DFT results

| crystal | space group | system | functional | remark | result |
|---|---|---|---|---|---|
| EuAl$_2$GaSi | No. 107 | - | DFT-PBEsol | without LO-TO splitting | highest-frequency Γ mode without LO–TO splitting 339 1/cm |
| V$_6$Mo$_3$MnCr$_2$ | No. 65 | uniaxial strain ∥ [010]: -1.2% | DFT-HSE06 | - | density of states within about 0.4 eV of the Fermi energy 0.585 states/eV per atom |
| Hf$_2$TiN$_2$ | No. 166 | - | r2SCAN+SOC | doubtful: it includes the strain energy of another functional's geometry | formation energy per atom -1.57 eV atom⁻¹ |
| GeGa2O4 | Ama2 | -2% biaxial strain in the (010) plane | DFT-r2SCAN | - | atomic volume 14.3 Å³/atom |
| Pd$_4$ZnCuAl$_2$ | No. 65 | - | HSEsol | - | min. optical phonon freq. at Γ (imag. as negative) 34.09 1/cm |
| In$_3$GaAsSb$_3$ | No. 160 | - | PET-MAD-S 1.6 (machine-learned potential) | - | min. optical phonon freq. at Γ (imag. as negative) 31.64 1/cm |
| CsBaF$_3$ | No. 161 | - | r2SCAN+SOC | - | computed E$_g$^dir 6.364 eV |
| Rb3I2ClF6 | C2/m | - | DFT-PBEsol | - | maximum zone-centre phonon frequency ω$_{max}$ of the modelled cell 448.3 1/cm; alloy formation enthalpy from the R-3m parent compounds RbClF$_2$ and RbIF$_2$ 3.374 meV per atom |